DFT results

crystal & space group & system & method & result \\
\hline
Zr$_{2}$InN$_{0.25}$C$_{0.75}$ & P6$_{3}$/mmc & substitutionally disordered alloy & r2SCAN & mean nearest neighbour distances (Zr–N) 2.28 Å; mean nearest neighbour distances (Zr–C) 2.30 Å \\
Zn0.625Mg0.375GeP2 & I-42d & random alloy & r2SCAN & mean nearest neighbour distances (Zn–P) 2.38 Å; mean nearest neighbour distances (Mg–P) 2.50 Å \\
BaAl$_{2}$Ge$_{0.5}$Si$_{1.5}$ & I4/mmm & substitutionally disordered alloy & r2SCAN & mean nearest neighbour distances (Al–Ge) 2.58 Å; mean nearest neighbour distances (Al–Si) 2.54 Å \\
GaAs$_{0.25}$P$_{0.75}$ & P6$_{3}$mc & substitutionally disordered alloy & r2SCAN & mean nearest neighbour distances (Ga–P) 2.37 Å; mean nearest neighbour distances (Ga–As) 2.43 Å \\
Cu$_{0.125}$Ag$_{0.875}$InSe$_{2}$ & I-42d & substitutionally disordered alloy & r²SCAN+rVV10 & mean nearest neighbour distances (Ag–Se) 2.63 Å; mean nearest neighbour distances (Cu–Se) 2.43 Å \\
CaSn$_{0.267}$Ge$_{0.733}$ & Cmcm & substitutionally disordered alloy & r2SCAN & mean nearest neighbour distances (Ge–Ge) 2.61 Å; mean nearest neighbour distances (Ge–Sn) 2.74 Å; mean nearest neighbour distances (Sn–Sn) 2.88 Å \\
Mg0.75Mn0.25Se & P63mc & random alloy & r²SCAN+rVV10 & mean nearest neighbour distances (Mg–Se) 2.57 Å; mean nearest neighbour distances (Mn–Se) 2.54 Å \\
Cd0.5Zn0.5S & P63mc & random alloy & r²SCAN+rVV10 & mean nearest neighbour distances (Cd–S) 2.52 Å; mean nearest neighbour distances (Zn–S) 2.34 Å \\
Al$_{0.892}$In$_{0.108}$P & F-43m & substitutionally disordered alloy & r²SCAN+rVV10 & mean nearest neighbour distances (In–P) 2.52 Å; mean nearest neighbour distances (Al–P) 2.37 Å \\
Sn$_{0.104}$Ge$_{0.896}$Se & Pnma & substitutionally disordered alloy & r²SCAN+rVV10 & mean nearest neighbour distances (Ge–Se) 2.56 Å; mean nearest neighbour distances (Sn–Se) 2.76 Å \\
Ba0.246Ca0.754O & Fm-3m & random alloy & r2SCAN & mean nearest neighbour distances (Ba–O) 2.64 Å; mean nearest neighbour distances (Ca–O) 2.46 Å \\
Nb$_{3}$Te$_{0.5}$Sb$_{0.5}$ & Pm-3n & substitutionally disordered alloy & r2SCAN & mean nearest neighbour distances (Nb–Te) 2.95 Å; mean nearest neighbour distances (Nb–Sb) 2.95 Å \\